Formula	Space group	Method	Remark	Relative energy E_rel (reference: R-3 ordering) [meV per atom]
ZnIrBr6	P3	LDA	doubtful: it includes the strain energy of another functional's geometry	17.48